Calculated properties

DFT (r2SCAN) run on rhombohedral IrNi2Sr (space group R-3m) finished: reflectance at 450 nm = 54 %, reflectance at 550 nm = 56 %, reflectance at 633 nm = 57 %, reflectance at 650 nm = 57 %
r²SCAN+rVV10 run on orthorhombic MnK2Se2 (space group Ibam) finished: rate of change of the band gap with pressure = 141 meV/GPa, theoretical band gap volume deformation potential = -3.66 eV, theoretical dE_g^dir/d ln V = -3.34 eV, normalized volume derivative of the magnetic moment, (V/M)(dM/dV) = 0.13, bulk modulus under hydrostatic loading = 26.0 GPa
r²SCAN with spin–orbit coupling run on rhombohedral MnNiS3 (space group R-3) finished: spin-only saturation magnetization μ₀M_s = 0.15 T
DFT (r2SCAN) run on monoclinic ZrAg2BaF8 (space group P2/m) finished: effective mass of electrons at an angle of 9° to the normal of the ab plane = 0.60 m0, electron effective mass along b = 0.62 m0, m_e* at 9° from a = 0.68 m0